First-principles data

formula	symmetry	case	method	remark	result
HfZrGe2 (010)	Pmc21, no. 26	5.3 Å thin film	HSE06 hybrid DFT	-	electronic DOS in a window of about ±0.2 eV centered on the Fermi energy 0.842 states/eV per atom
MnP-type platinum monogermanide (110)	-	9.4 Å thin film	r2SCAN meta-GGA	-	electronic DOS in a window of about ±0.2 eV centered on the Fermi energy 0.405 states/eV per atom
SrNi2In2	C2/m	(110) surface, 11.4 Å film	r2SCAN meta-GGA	-	electronic DOS in a window of about ±0.2 eV centered on the Fermi energy 0.679 states/eV per atom
Cu4Zn4Al	I4/mmm, no. 139	-	r2SCAN+D4	-	electronic DOS in a window of about ±0.2 eV centered on the Fermi energy 0.217 states/eV per atom
MgTi2Mo	-	(110) thin film, ~9 Å thick, indexed on the ordered crystal's axes, outermost Mg replaced by Ca	DFT (PBEsol)	-	electronic DOS in a window of about ±0.2 eV centered on the Fermi energy 1.269 states/eV per atom
YGa3Al2 (11-20)	P-3m1, no. 164	6.8 Å thin film	DFT (PBEsol)	doubtful	electronic DOS in a window of about ±0.2 eV centered on the Fermi energy 0.472 states/eV per atom
SrMgGaGe2 (100)	I-4m2, no. 119	4.3 Å thin film	HSE12s	-	electronic DOS in a window of about ±0.2 eV centered on the Fermi energy 0.757 states/eV per atom
CaIr2O6 (10-11)	P-31m, no. 162	13.2 Å thin film	MVS	-	electronic DOS in a window of about ±0.2 eV centered on the Fermi energy 0.361 states/eV per atom; spin polarization near the Fermi level 4.44 %; maximum local spin moment 1.080 μB
MgSc4C2S	P-6m2, no. 187	-	DFT (PBEsol)	-	electronic DOS in a window of about ±0.2 eV centered on the Fermi energy 0.537 states/eV per atom
Hf3Ti2C2N3 (010)	Imm2, no. 44	6.7 Å thin film	r2SCAN meta-GGA	-	electronic DOS in a window of about ±0.2 eV centered on the Fermi energy 0.275 states/eV per atom
PtNi2 (001)	I41/amd, no. 141	22.0 Å thin film	HSE06 hybrid DFT	-	electronic DOS in a window of about ±0.2 eV centered on the Fermi energy 0.249 states/eV per atom; spin polarization near the Fermi level -18.57 %; maximum local spin moment 1.271 μB
ScZrRuAg (110)	P4mm, no. 99	9.0 Å thin film	vdW-DF3-opt1	-	electronic DOS in a window of about ±0.2 eV centered on the Fermi energy 0.727 states/eV per atom
TaNb2W2Mo (010)	Cmmm, no. 65	11.4 Å thin film	r2SCAN+SOC	-	electronic DOS in a window of about ±0.2 eV centered on the Fermi energy 0.778 states/eV per atom
HfNb2Si2 (100)	P4/mbm, no. 127	3.4 Å thin film	vdW-DF-C09	-	electronic DOS in a window of about ±0.2 eV centered on the Fermi energy 1.541 states/eV per atom
TiTaW4	Cmmm, no. 65	-	DFT (PBEsol)	-	electronic DOS in a window of about ±0.2 eV centered on the Fermi energy 0.656 states/eV per atom; modulus of rigidity (Hill average) 104.8 GPa; isotropic Young's modulus in the Voigt–Reuss–Hill (VRH) scheme 276.8 GPa; Poisson's ratio from the Hill-averaged bulk and shear moduli 0.321; vL (polycrystal) 4.865 km/s; transverse sound velocity vt of the polycrystalline aggregate 2.500 km/s
Ca6AuAg (100)	I4/mmm, no. 139	5.2 Å thin film	optB88-vdW	-	electronic DOS in a window of about ±0.2 eV centered on the Fermi energy 0.979 states/eV per atom
Ti2Ge	I4/mcm, no. 140	-	SCAN+rVV10	-	electronic DOS in a window of about ±0.2 eV centered on the Fermi energy 0.473 states/eV per atom
AuIn8 (100)	I4/mmm, no. 139	19.6 Å thin film	r2SCAN+SOC	-	electronic DOS in a window of about ±0.2 eV centered on the Fermi energy 0.369 states/eV per atom
TiSiNbGe3 (100)	C2, no. 5	4.3 Å thin film	mBEEF	-	electronic DOS in a window of about ±0.2 eV centered on the Fermi energy 0.315 states/eV per atom
ScCoBN (100)	P4/nmm, no. 129	4.9 Å thin film	HSE06 hybrid DFT	-	electronic DOS in a window of about ±0.2 eV centered on the Fermi energy 0.317 states/eV per atom
Mg4La2IrRh (010)	Amm2, no. 38	4.1 Å thin film	DFT (PBEsol)	doubtful	electronic DOS in a window of about ±0.2 eV centered on the Fermi energy 0.648 states/eV per atom
Co2GaAl	Fm-3m, no. 225	-	DFT-LDA	-	electronic DOS in a window of about ±0.2 eV centered on the Fermi energy 0.602 states/eV per atom; average electron speed at the Fermi level 2.848 10⁵ m/s
Y5RhPd4	P4/mmm	-	TM	-	electronic DOS in a window of about ±0.2 eV centered on the Fermi energy 0.607 states/eV per atom
Sc5BiSe4	Immm	(001) surface, 9.7 Å film	DFT (PBEsol)	-	electronic DOS in a window of about ±0.2 eV centered on the Fermi energy 0.661 states/eV per atom